DFT results

We ran r²SCAN on trigonal IrLiS$_2$ (P-3m1, no. 164) and found that its ρ is 6.88 g/cm3 and its E$_{coh}$ per atom is 4.54 eV atom⁻¹.
When orthorhombic BaF$_2$ (Pnma, no. 62) is calculated with r²SCAN, the ρ is 5.43 g/cm3 and the E$_{coh}$ per atom is 5.43 eV atom⁻¹. Measurements on it find a density of 5.409 g/cm³ (orthorhombic). Measurements on BaF2 (Fm-3m) find a cohesive energy of 5.297 eV per atom.
We ran r²SCAN on CuScTe2 (P3m1) (remark: without LO-TO splitting) and found that its highest-frequency Γ mode without LO–TO splitting is 231 cm⁻¹.
We ran a calculation of effective masses (r2SCAN on HSE06's structure, without spin-orbit coupling) on tetragonal AgYS$_2$ (I4$_1$md, no. 109) and found that its averaged hole mass from the r2SCAN meta-GGA is 0.63 m_e, its electron effective mass for density of states calculations is 0.29 m_e, its electron effective mass in the lightest direction is 0.23 m_e, its electron effective mass in the heaviest direction is 0.34 m_e, its splitting between the lowest and next conduction bands at the conduction band minimum is 0.37 eV and its density of states effective mass of holes m$_{dh}$ is 2.02 m_e.
When rhombohedral BePtSi$_3$ (R3m, no. 160) is calculated with r²SCAN, the total magnetic moment per atom is 0.00 μ_B/atom.
When monoclinic InBi$_2$S$_4$Cl (C2/m, no. 12) is calculated with r²SCAN, the electron effective mass for density of states calculations is 0.46 m_e, the lightest-direction m$_e$* (r2SCAN) is 0.21 m_e, the electron effective mass in the heaviest direction is 0.47 m_e, the splitting between the lowest and next conduction bands at the conduction band minimum is 1.08 eV, the density of states effective mass of holes m$_{dh}$ is 3.02 m_e and the lowest hole effective mass in any crystal direction is 0.49 m_e.
We ran r²SCAN on orthorhombic KRbSe$_3$ (Cmc2$_1$, no. 36) and found that its average volume per atom is 33.0 Å^3/atom.
We ran a learned potential, Reuss's bound at 300 K, on a structure that the potential relaxed and DFT didn't on monoclinic Sn$_2$Ni$_2$Tb (P2$_1$/m, no. 11) and found that its Reuss-averaged bulk modulus B$_R$ at room temperature (ML potential) is 104.7 GPa.
When monoclinic NbO$_3$CN (P2$_1$/m, no. 11) is calculated with r2SCAN+rVV10, the minimum optical vibrational frequency is -16 cm⁻¹ and the highest Γ-point phonon frequency including LO–TO splitting is 2358 cm⁻¹.
When trigonal RhLiRb$_2$Br$_6$ (P-3m1, no. 164) is calculated with r2SCAN+rVV10, the lowest optical phonon frequency at Γ is 32 cm⁻¹ and the highest Γ-point phonon frequency including LO–TO splitting is 339 cm⁻¹.
When trigonal GeMoN$_2$S (P3m1, no. 156) is calculated with r²SCAN, the ρ is 5.50 g/cm3, the formation energy with respect to competing phases is -6 meV atom⁻¹ and the E$_{coh}$ per atom is 4.92 eV atom⁻¹.
When orthorhombic ZrCuCsSe$_3$ (Cmcm, no. 63) is calculated with r2SCAN+rVV10, the minimum optical vibrational frequency is 31 cm⁻¹, the highest Γ-point phonon frequency including LO–TO splitting is 247 cm⁻¹ and the frequency ω for in-phase motion of cesium and its periodic copies is 64 cm⁻¹.
We ran r²SCAN on orthorhombic BiIn$_2$ (Imma, no. 74) and found that its total magnetic moment per atom is 0.00 μ_B/atom.
We ran r²SCAN on K2Na3TlO4 (Pmc21) and found that its theoretical min. direct gap is 1.82 eV.
When La3Ru2CuI (R3m) is calculated with r²SCAN, the ΔH$_f$ is -0.52 eV atom⁻¹.
We ran r²SCAN on tetragonal Sn$_4$MgLi (I4/mcm, no. 140) and found that its hyperbolic window width ΔE is 0.00 eV, its C* is 6, its color coordinate L* is 91, its color coordinate a* is 1, its CIELAB b* is 5 and its smallest principal plasma frequency ħω_p is 5.16 eV.